Formula & Case & Functional & Remark & Result \\
\hline
amorphous phase of InGaZnO4 (3 K/ps quench) & O atom (bonded to 1 In, 1 Ga and 2 Zn at 1.94 to 2.20 Å), melt-quench model no. 2, without defects & r2SCAN & such values missed their lab check; a learned potential made the glass & quadrupole coupling C_Q of ¹⁷O -1.71 MHz; field-gradient asymmetry η 0.81 \\
amorphous In-Ga-Zn oxide (In:Ga:Zn = 1:3:2) & O atom (bonded to 2 Ga and 1 Zn at 1.81 to 2.07 Å), defect-free, quenched sample 2 & r²SCAN with semicore states & such values missed their lab check; a learned potential made the glass & quadrupole coupling C_Q of ¹⁷O 4.65 MHz \\
In-Ga-Zn oxide (amorphous, 3:2:1 metal atomic ratio) & O atom (bonded to 4 In; 3.47 Å from the defect) at interstitial H (charge -1; as H on metal; nearest metals In at 1.9 Å, In at 1.9 Å, Zn at 2.7 Å, In at 3.2 Å and In at 3.3 Å) & HSE06 on r²SCAN geometries & such values missed their lab check; a learned potential made the glass; usually not the lowest form at this charge & quadrupole coupling C_Q of ¹⁷O -2.26 MHz \\
amorphous In-Ga-Zn oxide (In:Ga:Zn = 1:3:6) & O atom (bonded to 1 Ga and 3 Zn; 3.23 Å from the defect) at an O vacancy (charge +2; the missing O was bonded to 1 Ga and 3 Zn; nearest metals Zn at 2.2 Å, Ga at 2.5 Å, Zn at 2.6 Å, Zn at 2.7 Å and Zn at 3.4 Å) & HSE06 on r²SCAN geometries & such values missed their lab check; a learned potential made the glass & quadrupole coupling C_Q of ¹⁷O -3.49 MHz \\
In2O3 in the amorphous state & O atom (bonded to 4 In at 2.12 to 2.52 Å), melt-quench model no. 4, without defects & r²SCAN with semicore states & such values missed their lab check; a learned potential made the glass & quadrupole coupling C_Q of ¹⁷O -3.57 MHz \\
amorphous In-Ga-Zn oxide (In:Ga:Zn = 3:1:2) & O atom (bonded to 2 In and 1 Ga at 1.86 to 2.22 Å), defect-free, quenched sample 2 & r²SCAN with semicore states & such values missed their lab check; a learned potential made the glass & quadrupole coupling C_Q of ¹⁷O 4.50 MHz \\
amorphous In-Ga-Zn oxide (In:Ga:Zn = 2:1:1) & O atom (bonded to 1 In, 1 Ga and 2 Zn at 1.97 to 2.25 Å), defect-free, quenched sample 7 & r²SCAN with semicore states & such values missed their lab check; a learned potential made the glass; the sign means little, as η is near 1 & quadrupole coupling C_Q of ¹⁷O -2.35 MHz \\
Ga2O3 in the amorphous state & O atom (bonded to 3 Ga at 1.82 to 1.85 Å), melt-quench model no. 1, without defects & LAK on r²SCAN geometries & such values missed their lab check; a learned potential made the glass & quadrupole coupling C_Q of ¹⁷O 5.70 MHz \\
In-Ga-Zn oxide (amorphous, 1:1:2 metal atomic ratio) & O atom (bonded to 1 In and 2 Zn; to 2 In and 2 Zn without the defect; 3.20 Å from the defect) at an O vacancy (charge 0; the missing O was bonded to 1 In and 2 Zn; nearest metals In at 1.8 Å, Zn at 1.8 Å, Zn at 2.2 Å, Zn at 2.8 Å and In at 3.4 Å) & HSE06 on r²SCAN geometries & such values missed their lab check; a learned potential made the glass & quadrupole coupling C_Q of ¹⁷O -3.23 MHz \\
In-Ga-Zn oxide (amorphous, 4:2:3 metal atomic ratio) & O atom (bonded to 2 In and 1 Ga at 1.91 to 2.16 Å), melt-quench model no. 4, without defects & LAK on r²SCAN geometries & such values missed their lab check; a learned potential made the glass & quadrupole coupling C_Q of ¹⁷O 3.61 MHz \\
amorphous Ga-Zn oxide (Ga:Zn = 2:1) & O atom (bonded to 2 Ga and 1 Zn; to 3 Ga and 1 Zn without the defect; 1.91 Å from the defect) at an O vacancy (charge +2; the missing O was bonded to 1 Ga and 2 Zn; nearest metals Ga at 1.9 Å, Zn at 2.9 Å, Ga at 2.9 Å, Zn at 3.0 Å and Zn at 3.1 Å) & LAK on r²SCAN geometries & such values missed their lab check; a learned potential made the glass & quadrupole coupling C_Q of ¹⁷O 3.75 MHz \\